## C-type yttrium sesquioxide, Al-O pair (Al_Y–O_i), charge -2, C1 symmetry, local vibrational mode: the 5th highest of 5
r2SCAN results
remark: may lie within the host's longitudinal optical band
fractional contribution of the defect's oxygen atom to the kinetic energy of the mode: 0.24
mode KE fraction on an O neighbour at 2.55 Å from the defect O (higher value of 2 such neighbours): 0.13
fractional contribution to the kinetic energy of the mode from one oxygen atom located 2.62 Å from the defect oxygen: 0.12
fractional contribution to the mode kinetic energy from the lesser contributor of 2 oxygen atoms 2.55 Å from the defect's oxygen: 0.10
mode kinetic energy fraction on O at 1.83 Å from the defect's Al: 0.09
angle of the mode eigenvector to a ⟨110⟩ axis at the defect's oxygen atom: 12 deg